Calculated properties

With optB88-vdW//rev-vdW-DF2, we obtain for the reaction Rh(CO)2* → Rh(CO)* + CO* on Al/Rh-terminated RhAl(110) (remark: the same calculation in rev-vdW-DF2 missed its lab check) an energy barrier for the surface reaction from the adsorbed initial state of 0.63 eV.

Calculations on the reaction CH3I* → CH3* + I* on Cu(111) with r2SCAN+rVV10//rev-vdW-DF2 (remark: the same calculation in rev-vdW-DF2 missed its lab check) yield an energy barrier for the surface reaction from the adsorbed initial state of 0.44 eV and a saddle-point energy with respect to the gaseous reactant of -0.32 eV.

Calculations on B–H bond scission of BH* to B* + H* over Ir(211) with optB88-vdW//rev-vdW-DF2 (remark: the same calculation in rev-vdW-DF2 missed its lab check; the saddle is mainly another motion than the bond's breaking) yield an energy barrier for the surface reaction from the adsorbed initial state of 0.28 eV.

Calculations on NBN* → BN* + N* on Ru(10-15) with r2SCAN+rVV10//rev-vdW-DF2 (remark: the same calculation in rev-vdW-DF2 missed its lab check; the barrier may be too low, as DFT didn't follow the whole path) yield an energy barrier for the surface reaction from the adsorbed initial state of 1.17 eV.

With optB88-vdW//rev-vdW-DF2, we obtain for CH3C(CH2)(CH3)N* → CH3C(CH2)CH3* + N* on Mo(110) (remark: the same calculation in rev-vdW-DF2 missed its lab check) an energy barrier for the surface reaction from the adsorbed initial state of 0.67 eV.

Calculations on CH3C(ads) → CH2C(ads) + H(ads) on CoAl(110) with mixed Al/Co termination with rev-vdW-DF2 (remark: this method missed its lab check) yield an energy barrier for the surface reaction from the adsorbed initial state of 0.66 eV.

Calculations on the reaction CH3CH2CHC* → CH3CHCHC* + H* on Si-terminated NbSi2(10-12) with RPBE//rev-vdW-DF2 yield an energy barrier for the surface reaction from the adsorbed initial state of 1.19 eV.

Calculations on the reaction HCHO* → HCO* + H* on Si-terminated C54-TiSi2(111) with rev-vdW-DF2 (remark: this method missed its lab check) yield an energy barrier for the surface reaction from the adsorbed initial state of 0.94 eV and a saddle-point energy with respect to the gaseous reactant of -0.60 eV.

With RPBE//rev-vdW-DF2, we obtain for BHF* → BH* + F* on W(110) an energy barrier for the surface reaction from the adsorbed initial state of 1.19 eV.

Calculations on the reaction RhCp(CO)2* → RhCp(CO)* + CO* on Rh(111) precovered with 3.8 NH per nm² (1.57 nm² cell) with RPBE//rev-vdW-DF2 yield an energy barrier for the surface reaction from the adsorbed initial state of 0.24 eV, a saddle-point energy with respect to the gaseous reactant of -0.71 eV and an E_TS(covered) − E_TS(clean), both relative to the gas phase of 0.68 eV.

With RPBE//rev-vdW-DF2, we obtain for splitting of chemisorbed SiFI3 into adsorbed SiFI2 and an iodine adatom on Si-terminated WSi2(112) with the tetragonal structure (remark: the saddle is mainly another motion than the bond's breaking; the reactant is unbound in this method, so this means little) an energy barrier for the surface reaction from the adsorbed initial state of 0.34 eV.

Calculations on the reaction SiCl3N(CH3)2* → N(CH3)2* + SiCl3* on Ni-terminated δ-Ni2Si(100) (axes b < a < c) with optB88-vdW//rev-vdW-DF2 (remark: the same calculation in rev-vdW-DF2 missed its lab check; DFT didn't follow the whole path) yield an energy barrier for the surface reaction from the adsorbed initial state of 0.93 eV and a saddle-point energy with respect to the gaseous reactant of -0.58 eV.

With rev-vdW-DF2, we obtain for the dissociation of adsorbed SiCl into adsorbed Cl and Si on Si-terminated tetragonal MoSi2(112) (remark: this method missed its lab check; the surface itself rearranges; the saddle has no imaginary mode on a rigid slab; the saddle is mainly another motion than the bond's breaking) an energy barrier for the surface reaction from the adsorbed initial state of 0.30 eV.

Calculations on the surface reaction CCHCHCHC(ads) → CHCHCHC(ads) + C(ads) on aluminum-terminated γ-TiAl(110) with RPBE//rev-vdW-DF2 yield an energy barrier for the surface reaction from the adsorbed initial state of 1.61 eV.

Calculations on the reaction Ti(N(CH3)2)3(NH2)(Cp)* → Ti(HN(CH3)2)(N(CH3)2)2Cp(NH)* on N/Ti-terminated TiN(100) with RPBE//rev-vdW-DF2 (remark: further bonds break past the saddle) yield an energy barrier for the surface reaction from the adsorbed initial state of 0.20 eV.

With rev-vdW-DF2, we obtain for splitting of chemisorbed Ta(CH3)3Cl2 into adsorbed Ta(CH3)3Cl and a chlorine adatom on Si-terminated TaSi2(10-12) (remark: this method missed its lab check) an energy barrier for the surface reaction from the adsorbed initial state of 0.24 eV and a saddle-point energy with respect to the gaseous reactant of -1.01 eV.

With RPBE//rev-vdW-DF2, we obtain for the reaction cyclo[C(CH2CH3)(SiI)CHCHCHCH]* → cyclo[C(CH2CH3)(Si)CHCHCHCH]* + I* on Si-terminated IrSi(011) (axes b < a < c) (remark: the saddle has no imaginary mode on a rigid slab; the top lies below the separated reactants or products) an energy barrier for the surface reaction from the adsorbed initial state of -0.12 eV.

With r2SCAN+rVV10//rev-vdW-DF2, we obtain for the reaction Ta(CH3O)N* → TaN* + CH3O* on N-terminated ε-TaN(10-11) (remark: the same calculation in rev-vdW-DF2 missed its lab check) an energy barrier for the surface reaction from the adsorbed initial state of 1.38 eV.

With rev-vdW-DF2, we obtain for CH3N(ads) → CH3(ads) + N(ads) on CoSi(100) with mixed Co/Si termination (remark: this method missed its lab check) an energy barrier for the surface reaction from the adsorbed initial state of 1.57 eV.

With r2SCAN+rVV10//rev-vdW-DF2, we obtain for the surface reaction CH2CCHC(CH2)O* → CH2CCHCCH2* + O* on the Si-terminated PtSi(011) surface (axes b < a < c) (remark: the same calculation in rev-vdW-DF2 missed its lab check) an energy barrier for the surface reaction from the adsorbed initial state of 1.76 eV.

Calculations on the surface reaction Al(N(CH3)2)3Cl(ads) → Al(N(CH3)2)3(ads) + Cl(ads) on Al3Ti(110) with Al termination with optB88-vdW//rev-vdW-DF2 (remark: the same calculation in rev-vdW-DF2 missed its lab check) yield an energy barrier for the surface reaction from the adsorbed initial state of 0.85 eV.

With r2SCAN+rVV10//rev-vdW-DF2, we obtain for the dissociation of adsorbed Co(CO)(NO) into adsorbed Co(CO) and NO on the Si-terminated CoSi2(111) surface (remark: the same calculation in rev-vdW-DF2 missed its lab check; the saddle has no imaginary mode on a rigid slab) an energy barrier for the surface reaction from the adsorbed initial state of 0.50 eV.